Calculated properties

crystal & space group & theory & remark & result \\
\hline
trigonal Cr$_4$Si$_3$ & P$\bar{3}$1m & r2SCAN & - & largest atomic magnetic moment 2.13 Bohr magnetons; saturation magnetization 0.00 T; modulus of the electron spin polarization P(E$_F$) 0.00 %; energetic preference for ferromagnetism over the lowest-lying alternative ordering -4 meV per magnetic atom \\
hexagonal Sc$_2$In & P6$_3$/mmc & r2SCAN & - & elastic shear modulus 43 GPa; Young's modulus (Y) 107 GPa \\
rhombohedral LuTaRu$_4$Sn$_2$ (11$\bar{2}$0) surface & R$\bar{3}$m & r2SCAN & - & workfunction 4.19 eV \\
SrGa2O3Cl2 & P-3 & r2SCANh & - & ΔH$_f$ -2.35 eV/atom \\
triclinic Sc$_2$IrO$_5$ & P1 & r2SCAN & - & crystal density 6.54 g/cm3; energy relative to competing phases 87 meV atom⁻¹; crystal binding energy relative to isolated atoms 6.35 eV/atom; density of states at the Fermi energy 0.13 per eV per atom \\
monoclinic Bi$_2$VTe$_5$ & Pm & r2SCAN+rVV10 & the magnetic order is undecided & net magnetization 0.38 μB/atom \\
CsLi2As & I41/amd & r2SCAN & - & crystal density 2.47 g/cm3; energy relative to competing phases 152 meV atom⁻¹; crystal binding energy relative to isolated atoms 2.24 eV/atom \\
monoclinic La$_3$Zr$_5$Ta$_2$ & Pm & r2SCAN & - & ΔH$_f$ 0.04 eV/atom \\
rhombohedral Y$_2$ZrGeTe$_6$ & R$\bar{3}$m & r2SCAN+rVV10 & - & net magnetization 0.00 μB/atom \\
cubic Os$_2$FeGe & Fm$\bar{3}$m & r2SCAN & - & ΔH$_f$ 0.14 eV/atom \\
monoclinic Y$_4$MoFe$_7$Si$_8$ & C2 & r2SCAN & - & crystal density 5.58 g/cm3; energy relative to competing phases 22 meV atom⁻¹; crystal binding energy relative to isolated atoms 5.17 eV/atom; density of states at the Fermi energy 0.31 per eV per atom \\
rhombohedral YSi$_5$ & R$\bar{3}$m & r2SCAN & - & net magnetization 0.00 μB/atom \\
monoclinic Ba$_3$YN$_3$ & C2/m & r2SCAN & - & crystal density 4.67 g/cm3; energy relative to competing phases 82 meV atom⁻¹; crystal binding energy relative to isolated atoms 4.44 eV/atom; density of states at the Fermi energy 0.44 per eV per atom \\
monoclinic AgPtAuO$_2$ & P2/m & r2SCAN & - & crystal density 12.90 g/cm3; density of states at the Fermi energy 0.25 per eV per atom \\
triclinic HfV$_6$Rh & P1 & r2SCAN & - & largest atomic magnetic moment 0.81 Bohr magnetons; saturation magnetization 0.01 T; modulus of the electron spin polarization P(E$_F$) 1 % \\
triclinic La$_2$SiN$_2$S$_2$ & P$\bar{1}$ & r2SCAN+rVV10 & - & average volume per atom 20.3 Å3/atom \\